First-principles data

SrMgCu2Si2 [P-3m1, trigonal], tin-for-magnesium substitution (SnMg), 1 in 4; r2SCAN; density of states within about 0.4 eV of the Fermi energy: 0.395 states/eV per atom
Nb3As2P [Imm2, orthorhombic], neutral phosphorus on the arsenic site (PAs) (site 2 of 3), 36-atom cell, from the pure elements; BEEF-vdW (remark: doubtful: it includes the strain energy of another functional's geometry); E_form: -0.65 eV
lithium tungstate(IV), (001) face, 12.5 Å film; LDA; VBM depth below vacuum: 7.49 eV
Hf2S3 [R-3, rhombohedral], (11-20) face, 9.1 Å film; HISS; WF: 4.50 eV